First-principles data

- a-InGaZnO4 at a low density of 5.24 g/cm³, Ga atom (bonded to 4 O at 1.80 to 1.91 Å), quenched sample no. 6, free of defects: DFT-r2SCAN (remark: such values missed their lab check; a learned potential made the glass) quadrupole interaction constant C_Q of the ⁷¹Ga nucleus -19.2 MHz, electric field gradient asymmetry parameter 0.78